With r²SCAN+rVV10, we obtain for C7H5O2I (P21) an elastic stiffness C46 of -3.0 GPa.

Calculations on Y2AsSe (I41/amd) with r2SCAN yield an elastic stiffness C11 of 204 GPa, an elastic stiffness C12 of 24.4 GPa, an elastic stiffness C13 of 24.6 GPa, an elastic stiffness C33 of 186 GPa, an elastic stiffness C44 of 38.0 GPa and an elastic stiffness C66 of 39.9 GPa.